Simulation summary

At the r²SCAN level, the Shockley partial of 30° character in ZnSe (zinc selenide) (space group F-43m) (Burgers vector b = 1/6⟨112⟩, ξ = ⟨110⟩, glide on (111), lowest-energy core configuration among those tried, dipole supercell, d_core–core = 19 Å) (remark: not checked against measurements) shows a shortest Zn-Se bond (at the Se core) of 2.36 Å and a longest Zn-Se bond (at the Se core) of 2.58 Å.